First-principles data

1. Th2Sn in P63/mmc, hexagonal: PBE density ρ 10.71 g/cm^3, decomposition energy (negative if stable) 47 meV atom⁻¹, cohesive energy 5.64 eV per atom, density of states at the Fermi energy 0.69 per eV per atom
2. ScMgAu2 in Fm-3m, cubic: r²SCAN+rVV10 density ρ 10.60 g/cm^3, cohesive energy 4.18 eV per atom, density of states at the Fermi energy 0.457 per eV per atom
3. MgO in Fm-3m: r2SCAN density ρ 3.60 g/cm^3, decomposition energy (negative if stable) -1570 meV atom⁻¹, cohesive energy 5.25 eV per atom [experiment: density = 3.58 g/cm³ (Irtran 5), cohesive energy = 1000 kJ/mol]
4. alpha-ZrNCl in Pmmn, orthorhombic: vdW-DF3-opt2 density ρ 3.98 g/cm^3, decomposition energy (negative if stable) 60 meV atom⁻¹
5. Hf2Bi in C2/m, monoclinic: r²SCAN+rVV10 density ρ 13.37 g/cm^3, decomposition energy (negative if stable) 41 meV atom⁻¹, cohesive energy 5.51 eV per atom, density of states at the Fermi energy 0.38 per eV per atom
6. cubic SrF2: r²SCAN+rVV10 density ρ 4.36 g/cm^3, decomposition energy (negative if stable) -860 meV atom⁻¹, cohesive energy 5.52 eV per atom [experiment: density = 4.24 g/cm³ (fluorite), cohesive energy = 368.3 kcal/mol]
7. PaSb in Fm-3m: r2SCAN density ρ 10.01 g/cm^3, decomposition energy (negative if stable) 72 meV atom⁻¹, cohesive energy 5.01 eV per atom, density of states at the Fermi energy 1.07 per eV per atom
8. Ti2AlSi3 in Amm2, orthorhombic: r2SCAN density ρ 3.94 g/cm^3, decomposition energy (negative if stable) 7 meV atom⁻¹, cohesive energy 5.05 eV per atom, density of states at the Fermi energy 0.33 per eV per atom
9. tetragonal LiNH2: r2SCAN density ρ 1.22 g/cm^3, decomposition energy (negative if stable) -83 meV atom⁻¹, cohesive energy 3.32 eV per atom [experiment: density = 1.178 g/cm³ (tetragonal)]
10. Rh3TeS in R3, rhombohedral: r2SCAN density ρ 8.82 g/cm^3, decomposition energy (negative if stable) 119 meV atom⁻¹, cohesive energy 4.59 eV per atom, density of states at the Fermi energy 0.66 per eV per atom
11. Ag5Ga5Te6S4 in I-42d: r²SCAN+rVV10 density ρ 5.66 g/cm^3, cohesive energy 3.31 eV per atom
12. Pt2Tl2Ga in P-3m1: r2SCAN density ρ 13.24 g/cm^3, cohesive energy 3.91 eV per atom, density of states at the Fermi energy 0.435 per eV per atom
13. IrBe2B2 in I4/mmm, tetragonal: PBE density ρ 9.08 g/cm^3, decomposition energy (negative if stable) 420 meV atom⁻¹, cohesive energy 5.35 eV per atom, density of states at the Fermi energy 0.27 per eV per atom
14. Li2PbF6 in P42/mnm, tetragonal: r²SCAN+rVV10 density ρ 5.33 g/cm^3, decomposition energy (negative if stable) 21 meV atom⁻¹, cohesive energy 3.92 eV per atom
15. La2Ru in I4/mcm, tetragonal: PBE density ρ 7.52 g/cm^3, cohesive energy 5.24 eV per atom, density of states at the Fermi energy 1.26 per eV per atom
16. KSc2F7 in C2/m, monoclinic: r²SCAN+rVV10 density ρ 3.22 g/cm^3, decomposition energy (negative if stable) -12 meV atom⁻¹, cohesive energy 5.66 eV per atom